Within HSE06 + SOC, Al0.25Ga0.75N/AlN on Al0.625Ga0.375N(10−10) (remark: this method failed a lab check: barrier for holes) is found to have a valence band lineup (Al0.25Ga0.75N measured from AlN) of 0.697 eV.
the interface of In0.25Al0.75As0.375P0.625 with Zn0.25Cd0.625Mg0.125S, coherently strained to (110)-oriented GaAs was studied in HSE06 + SOC, where its valence band lineup (In0.25Al0.75As0.375P0.625 measured from Zn0.25Cd0.625Mg0.125S) equals 1.08 eV, its calculated band gap of In0.25Al0.75As0.375P0.625 equals 2.01 eV and its calculated band gap of Zn0.25Cd0.625Mg0.125S equals 2.55 eV.
Within a dielectric-dependent hybrid + SOC, the interface of LaInO3 with SrZr0.75Ti0.25O3, coherently strained to (001)-oriented LaInO3 is found to have a valence band lineup (LaInO3 measured from SrZr0.75Ti0.25O3) of 0.395 eV, a calculated band gap of LaInO3 of 4.78 eV and a calculated band gap of SrZr0.75Ti0.25O3 of 4.62 eV.
the interface of Ge with Al0.625Ga0.375As0.875Sb0.125, coherently strained to (110)-oriented GaAs was studied in HSE06 + SOC, where its valence band lineup (Ge measured from Al0.625Ga0.375As0.875Sb0.125) equals 0.714 eV, its calculated band gap of Ge equals 0.711 eV and its calculated band gap of Al0.625Ga0.375As0.875Sb0.125 equals 1.55 eV.
Within HSE06 + SOC, the interface of GaN with AlN, coherently strained to (0001)-oriented Al0.625Ga0.375N (remark: this method failed a lab check: barrier for holes) is found to have a valence band lineup (GaN measured from AlN) of 0.732 eV. Experimentally, the interface of GaN with AlN has a valence band offset of 0.8 eV (in size, along [0001]).
Within HSE06 + SOC, the interface of MgZnO (18.75% Mg) with ZnO, coherently strained to (0001)-oriented ZnO (remark: this method failed a lab check: barrier for holes) is found to have a valence band lineup (Mg0.1875Zn0.8125O measured from ZnO) of -0.117 eV.